r2SCAN gives an O atom (of a hydroxyl; neighbours Zn at 1.94 Å (which has 4 O), Ga at 2.13 Å (5 O), In at 2.39 Å (6 O); H at 0.991 Å; 0.99 Å from the defect) at interstitial H (charge -1; as a hydroxyl; nearest metals Zn at 2.1 Å, Ga at 2.3 Å, Ga at 2.5 Å, In at 2.9 Å and In at 3.2 Å) in a-InGaZnO4 obtained at a quenching rate of 270 K ps⁻¹ (remark: not checked against measurements; a learned potential made the glass; metals trap two of the electrons, and in HSE06 such forms are almost never as stable as charge +1; includes a lasting rearrangement of the glass; without the cell's charged background, about 0.2 eV higher per unit of positive charge; with the core hole its sign may differ) an initial-state O 1s core-level shift (CLS) from the mean O binding energy in the defect-free film of 0.64 eV and an initial-state O 1s core-level shift (CLS) from the same atom's binding energy in the pristine structure of 0.49 eV.

r2SCAN+rVV10 predicts that SiCl4 on a fluorinated bixbyite In2O3(111) slab with 3.4 F in bridging sites per nm² (undissociated, 0.56 molecules/nm²) (remark: at best metastable, as a reacted form is lower in r2SCAN+rVV10; a bond of the surface opens) has a net QTAIM charge of the adsorbate of 0.17 e and an E_vac(after adsorption) − E_vac(before adsorption) of 0.02 eV.

r2SCAN + Boltzmann transport with a constant mean free path predicts that rhombohedral AgInSe2 (AISe) in R-3m (geometry optimized at the r²SCAN level) (remark: not checked against measurements; it has a gap, or nearly one, in some functional, so may be no metal; the lattice has imaginary phonons at 295 K in one or more functionals) has a transverse Lorentz-force magnetoresistance Δρ/ρ (mean over three axes, B × MFP = 100 T nm) of 4.1 %, a transverse Lorentz-force magnetoresistance Δρ/ρ (mean over three axes, B × MFP = 1000 T nm) of 230 %, a longitudinal orbital MR (three-axis average, field × mean free path = 100 T nm) of 1.9 % and a longitudinal orbital MR (three-axis average, field × mean free path = 1000 T nm) of 41 %.

transition-state theory with Eckart tunneling on PW6B95-D3(BJ)//ωB97X-D3(BJ) gives the gas-phase oxidative addition IrCp(CO) + CH4 → IrH(CH3)Cp(CO) (remark: the same calculation in ωB97M-V missed its lab check on rates; needs a change of spin, so may be far slower; may be far slower at low pressure; a path in another spin may be far faster; strong spin-orbit coupling is left out) a decadic logarithm of the infinite-pressure rate coefficient in cm³ s⁻¹ molecule⁻¹ for the triplet route at 100 °C of -32.6, a decadic logarithm of the infinite-pressure rate coefficient in cm³ s⁻¹ molecule⁻¹ for the triplet route at 200 °C of -28.3, a decadic logarithm of the infinite-pressure rate coefficient in cm³ s⁻¹ molecule⁻¹ for the triplet route at 300 °C of -25.4 and a decadic logarithm of the infinite-pressure rate coefficient in cm³ s⁻¹ molecule⁻¹ for the triplet route at 400 °C of -23.3.

r2SCAN+rVV10 predicts that AlCl3 adsorbed on bare Pt(111) (coverage 0.94 per nm², intact) has a surface deformation energy of 0.13 eV, a deformation energy of the adsorbate of 1.33 eV, an interaction energy (E_int) of the distorted fragments, adsorbate and surface of -3.58 eV, a nonlocal dispersion contribution to the adsorption energy of -0.54 eV, a zero-point energy change upon adsorption (ΔZPE) of 0.02 eV and a maximum adsorbate vibrational wavenumber (harmonic approximation) of 539 1/cm.

a collision-limit estimate on PBE0-D3(BJ) gives the gas-phase reaction Li(dmae) → Li + dmae (dmae: 2-dimethylaminoethoxo) (remark: not checked against measurements) a log₁₀ of the upper-bound high-pressure-limit rate coefficient in s⁻¹ at 200 °C of -25.0, a log₁₀ of the upper-bound high-pressure-limit rate coefficient in s⁻¹ at 300 °C of -17.6 and a log₁₀ of the upper-bound high-pressure-limit rate coefficient in s⁻¹ at 400 °C of -12.5.

scalar-relativistic r2SCAN gives the selenium–xenon neutral-atom pair in isolation (lowest of the calculated electronic states) a HOMO energy at 1.3 Å of -4.51 eV, a HOMO energy at 1.4 Å of -4.63 eV, a HOMO energy at 1.5 Å of -4.75 eV, a HOMO energy at 1.6 Å of -4.87 eV, a HOMO energy at 1.8 Å of -5.08 eV and a HOMO energy at 2 Å of -5.22 eV.

r2SCAN with HSE06 band edges gives indium on the silicon site (InSi) in α-trisilicon tetranitride in P31c (6c site, 4-fold coordinated by nitrogen, average site–N distance 1.74 Å) (remark: the carriers may be the host's own; a charge may not be stable; this method missed its lab check) a lower limit of the stable charge states of -3 e.

ωB97X-D3(BJ) predicts that gaseous Pt(NH2NH)Cl(CO)2 has a dipole moment of 3.36 D.

ωB97M-V//r2SCAN+rVV10 predicts that the etch step (*CH2)(*O)2SiF + H(g) → (*O)2SiHF + *CH2• (H• breaking the Si-C back bond, from the Si side; CH2 in place of one of the site's O neighbours) on hydroxylated α-cristobalite SiO2(101) with 4.9 single silanols per nm² (cell area 1.63 nm²) (remark: r2SCAN+rVV10 missed its lab check on barriers; semilocal DFT tends to lower or remove radicals' barriers) has a forward activation barrier starting from the adsorbed reactant of 0.94 eV, a transition-state energy relative to the separated reactants of 0.98 eV, an E_a,rev of 0.53 eV and an overall barrier (largest rise from any state to a later one) of 0.98 eV.

HSE06 gives a Ge dangling bond (backed by two O and one Ge) with added F near the interface of GeO2 on Ge(001) (model 2) (1.2 Å from interface 1 on the amorphous GeO2 side) (remark: one site in one model; the site was built around H, so may be tight; a lower structure may be missing; not checked against measurements) a passivation reaction energy ΔE_r (products minus reactants, F2 molecules as the atom reservoir, E_F at mid-gap of Ge) of -3.91 eV and an energy of the passivation reaction consuming HF and liberating 1/2 H2, for a Fermi level in the middle of the Ge gap (negative values exothermic) of -1.00 eV.

PBEsol on rescaled r2SCAN geometries predicts that a substrate-free layer, 1.06 nm thick, parallel to the (110) plane of cubic IrAl in Pm-3m (5 layers of atoms, upper face decorated with ordered nitrogen adatoms (7.9 nm⁻²), J ∥ [001], T = 300 K) (remark: not checked against measurements) has a ballistic conductance per unit width for a Fermi level shift of -0.2 eV of 11.1 G₀/nm, a ballistic conductance per unit width for a Fermi level shift of -0.1 eV of 10.4 G₀/nm, a ballistic conductance per unit width for a Fermi level shift of +0.1 eV of 8.62 G₀/nm and a ballistic conductance per unit width for a Fermi level shift of +0.2 eV of 8.54 G₀/nm.

HSE06 gives manganese on the indium site (MnIn) in cubic indium monoarsenide in F-43m (remark: this method missed its lab check) a maximum stable charge state of 0.00 e and a lower limit of the stable charge states of -1 e.

CCSD(T)//ωB97X-D3(BJ) gives the gas-phase ion-pair formation e⁻ + dmap → (CH3)2NCH2C(O)CH3⁺ + H⁻ + e⁻ (parent molecule: 1-dimethylamino-2-propoxyl radical) (remark: not checked against measurements) a thermodynamic energy threshold E_thr at 0 K of 7.56 eV.

RPBE//r2SCAN+rVV10 gives the reaction SnH3* → SnH* + H2(g) (elimination from an adsorbed fragment; the group's H leaves with one of its own H atoms) at two bonded surface atoms (Si-SnH3 and Si-H) on otherwise hydrogen-covered silicon (110) surface (surface supercell of 1.25 nm²) (remark: not checked against measurements; a higher saddle may lie on the way; the surface rearranged as it relaxed) a ΔE‡ of 1.22 eV and a reverse barrier from the adsorbed products of 0.92 eV.

r2SCAN-D4/SMD//B3LYP-D4 predicts that the aqueous oxidation of the Si-H bond of Si(GeH3)3-H (a cluster model of SiGe) by HO2⁻ (3 further explicit waters, etchant at 1 mol/L, multistep oxidation) (remark: this method missed its lab check) has a Gibbs energy of activation at 25 °C taken as the largest increase from the reactants or any preceding minimum of 46.2 kJ/mol and a decadic logarithm of the Eyring–Polanyi rate per bond in s⁻¹ at 25 °C with etchant at 1 mol dm⁻³ of 4.7.